Simulation summary

* Cr2V3W6 (space group C2/m, No. 12), (110)-oriented surface, 8.5 Å slab: r2SCAN+rVV10 work function 4.72 eV
* CrFrSe2 (space group R-3m, No. 166): PBEsol lowest optical phonon at the zone centre (negative if imaginary) 52.47 cm⁻¹